Calculated properties

Crystal  Space group  Case  experiment  Theory  Remark  Result
Hf2TiPt9 intermetallic  P-3m1, #164  -  -  MACE-MPA-0 (machine-learned potential)  -  E_form -1.01 eV/atom
LaLuAg2Cu2Zn6  Imm2, #44  +1.6% biaxial strain parallel to (010), zero out-of-plane strain  -  PBEsol  -  density of electronic states g(E) within roughly 0.4 eV on either side of the Fermi level 0.481 states/eV per atom; energy difference ΔE with respect to the unstrained lattice 5.626 meV/atom; mean in-plane stress σ∥ (positive = tensile) 3.152 GPa
D022 Pd3In  -  under uniaxial strain of +1.5% in the [110] direction  -  LAK  -  density of electronic states g(E) within roughly 0.2 eV on either side of the Fermi level 0.332 states/eV per atom; average Fermi velocity 7.857 10⁵ m/s
aluminum tin telluride (AlSnTe3)  P-31m, #162  -2% isotropic strain within the (0001) plane  -  rVV10  -  volume per atom 32.3 Å³/atom
rhombohedral Ni3S2  -  -  -  r²SCAN  -  density of electronic states g(E) within roughly 0.2 eV on either side of the Fermi level 0.397 states/eV per atom; isotropically averaged Drude plasma energy 3.182 eV; Drude plasma frequency for light polarized in the basal plane 3.157 eV; c-axis unscreened plasma energy 3.231 eV; direction-averaged ρλ 18.35 10⁻¹⁶ Ω m²; basal-plane ρλ 18.71 10⁻¹⁶ Ω m²
magnesium zinc selenide (Mg3ZnSe4)  P-43m, #215  -  -  PET-OMat-S (machine-learned potential)  -  B0 47 GPa
InGa3P3As  Amm2, #38  under uniaxial strain of +1% in the [001] direction  -  MACE-MPA-0+D3(BJ) (machine-learned potential)  -  volume per atom 22.3 Å³/atom
GaBAs2  P3m1  +1.2% biaxial strain in the (0001) plane  -  TM  doubtful: the cell isn't fully relaxed  volume per atom 18.1 Å³/atom
Y3Pd2Al  P4/mmm  -  -  PET-OMat-S (machine-learned potential)  -  B0 77 GPa
scandium indium phosphide (Sc2InP)  C2/m, #12  -  -  PBEsol  -  volume per atom 21.2 Å³/atom
Nb2Te  P4/nmm  -  -  HSE06+D3(BJ)  without LO-TO splitting  highest phonon wavenumber at q = 0 (without LO–TO splitting) 260 cm⁻¹
calcium nitride (Ca3N2)  R-3c, #167  -  Ca3N2 (Ia-3): formation enthalpy -429.3 kJ/mol  PBEsol  -  E_form -0.87 eV/atom
CuGa2AsS2  I-4m2, #119  -  -  HSE06  -  computed Eg^dir 1.140 eV
cesium indium tungsten oxide (CsInW2O8)  P-3m1, #164  -1% isotropic strain within the (10-10) plane  -  optB88-vdW  -  computed Eg^dir 4.716 eV
BAl3P3As  Pm  -  -  MACE-MPA-0 (machine-learned potential)  -  B0 86 GPa
Ba2TaS2Se2  I4/mmm, #139  -  -  PBEsol  -  density of electronic states g(E) within roughly 0.2 eV on either side of the Fermi level 0.473 states/eV per atom; polycrystalline shear modulus in the Voigt-Reuss-Hill approximation 32.22 GPa; aggregate Young's modulus Y (VRH) 83.14 GPa; elastic stiffness coefficient c11 151.1 GPa; elastic stiffness coefficient c12 41.34 GPa; elastic stiffness coefficient c13 27.73 GPa